Computed values

Task: estimate the r2SCAN+rVV10 result for a free-standing HfO2 slab (parent phase: cubic Fm-3m, orientation: (111), cation layers: 5) (2 × (O → 2 F) per face per cell, cell area 44 Å²) (remark: not checked against measurements; the film left that phase as it relaxed, and what it became depends on the search).
Answer: average bond length d_avg in cation layer 1 from the surface (mean of both sides of the slab) 2.063 Å, average bond length d_avg in cation layer 2 from the surface (mean of both sides of the slab) 2.101 Å and average bond length d_avg in cation layer 3 from the surface (mean of both sides of the slab) 2.104 Å

Task: estimate the r2SCAN+rVV10 result for an isolated slab of 4 cation layers cleaved from bulk rutile GeO2 (P42/mnm) along the (110) plane (p(2×1), both faces with 1 O replaced by 2 Cl apiece, per 36 Å² cell) (remark: not checked against measurements).
Answer: average bond length d_avg in cation layer 1 from the surface (mean of both sides of the slab) 1.931 Å and average bond length d_avg in cation layer 2 from the surface (mean of both sides of the slab) 1.887 Å

Task: estimate the r2SCAN+rVV10 result for an isolated slab of 4 cation layers cleaved from bulk rutile SnO2 (P42/mnm) along the (110) plane (p(2×1), both faces with 1 O replaced by 2 F apiece, per 43 Å² cell) (remark: not checked against measurements).
Answer: average bond length d_avg in cation layer 1 from the surface (mean of both sides of the slab) 2.048 Å and average bond length d_avg in cation layer 2 from the surface (mean of both sides of the slab) 2.061 Å

Q: What does r2SCAN+rVV10 give for a free-standing (111) film of 10 cation layers cut from polar orthorhombic (Pca21) Hf0.5Zr0.5O2 (polar axis c, Hf and Zr in alternate planes, with 4 H2O taken up on each face and 1 × (H⁺ taken off on the positive face and H⁺ added on the negative face) per 45 Å² cell) (remark: not checked against measurements)?
A: The mean metal–ligand bond distance ⟨d⟩ in metal layer 1 numbered from the positive polar face is 2.163 Å, the mean metal–ligand bond distance ⟨d⟩ in metal layer 2 numbered from the positive polar face is 2.142 Å, the mean metal–ligand bond distance ⟨d⟩ in metal layer 3 numbered from the positive polar face is 2.140 Å, the mean metal–ligand bond distance ⟨d⟩ in metal layer 4 numbered from the positive polar face is 2.140 Å, the mean metal–ligand bond distance ⟨d⟩ in metal layer 5 numbered from the positive polar face is 2.140 Å and the mean metal–ligand bond distance ⟨d⟩ in metal layer 6 numbered from the positive polar face is 2.140 Å.